[r2SCAN+rVV10] mono-H-terminated Si(100)-(2×1) (one H bonded to each dimer atom), etch step Br2(g) → Br (on its neighbour Si) + Br (on the site's own Si), with the surface's Si-Si parted (the first reaction of Br2 near the Si-Si back bond of (*Si)2(*SiH)SiH), simulation cell with a 1.18 nm² cross-section parallel to the surface: Br-Br distance at the transition state (a bond that the reaction breaks) = 2.52 Å, lower bound on the transition state's imaginary frequency = 103 cm-1